Calculated properties

Formula & Symmetry & System & measured & Theory & Remark & Result \\
\hline
Dy$_{2}$PbTe$_{4}$ & P2/m, #10 & - & - & DFT-HSE06 & 4f levels left out & calculated direct band gap 1.68 eV; calculated SOC-corrected band gap 1.35 eV \\
Mn2Te3O8 & C2/c & - & - & DFT-HSE06 & - & highest magnetic moment on any atom 4.19 μB; volume magnetization μ$_{0M}$ 0.00 T; E(lowest non-FM order) − E(FM) -13 meV per magnetic atom \\
1T-tin diselenide & P-3m1, #164 & (0001)-oriented surface & SnSe2 (P-3m1): electron affinity 5.18 eV (n-type) & band alignment in G0W0 (on r2SCAN's bands) & - & ionization energy (G0W0) 6.62 eV; EA (G0W0, most stable surface) 5.53 eV \\
Gd3AlO & Pm-3m & (100) surface & - & DFT-r2SCAN & on the Gd2O side of (100), next to Gd & r2SCAN dissociative adsorption energy of H$_{2}$ (adjacent fragments) -1.13 eV; r2SCAN transition-state energy for H$_{2}$ dissociation -0.01 eV \\
Cs15TlTa8I48 & Cm & - & - & r2SCAN+rVV10 & - & cell volume per atom 42 Å³/atom \\
InScTe$_{3}$ & P3m1, #156 & - & - & r2SCAN+rVV10 & - & mass density 5.41 g cm⁻³; energy above the lowest-energy combination of other phases 17 meV atom⁻¹; cohesive energy of the solid 3.79 eV per atom \\
Ni$_{2}$KS$_{2}$ & P-3m1, #164 & - & - & DFT-r2SCAN & - & shear modulus G 33 GPa; Young's modulus E 85 GPa \\
Cd$_{3}$Te$_{2}$Se & Cc, #9 & - & - & r2SCAN+rVV10 & - & calculated energy band gap 1.1 eV \\
SrZnOS (strontium zinc oxysulfide) & P6$_{3}$mc, #186 & (21-30)-oriented surface & - & DFT-r2SCAN & - & surface formation energy 0.7 J m-2 \\
Al$_{7}$Ni$_{5}$Y & Imm2, #44 & - & - & DFT-r2SCAN & - & net magnetization 0.0 Bohr magnetons per atom \\
Magnéli phase V$_{5}$O$_{9}$ & P-1, #2 & - & - & r2SCAN+U+rVV10 & - & shear modulus G 90 GPa; Young's modulus E 235 GPa \\
KSCN (potassium thiocyanate) & Pnma, #62 & - & - & DFT-r2SCAN & - & net magnetization 0.0 Bohr magnetons per atom \\
BiYTe$_{3}$ & R3m, #160 & - & - & QSGW with the vertex & - & vertex-corrected QSGW band gap 1.40 eV; minimum direct band gap from QSGW with vertex corrections 1.40 eV \\
VAl$_{2}$O$_{5}$ & Cmcm, #63 & double counting: following, kelvin: 600 & - & PBEsol+DMFT at 600 K, paramagnetic & - & gap in the paramagnetic DMFT spectral function 0.5 eV; largest long-lived local moment of the paramagnet along a single axis from dynamical mean-field theory 0.99 μB; highest DMFT-calculated instantaneous local moment along the quantization axis 1.54 μB \\
TaAgCa$_{2}$O$_{6}$ & P2$_{1}$/m, #11 & - & - & DFT-r2SCAN & - & net magnetization 0.0 Bohr magnetons per atom \\
GaInCdO$_{4}$ & Cmcm, #63 & - & - & DFT-r2SCAN & - & E$_{form}$ -1.7 eV per atom \\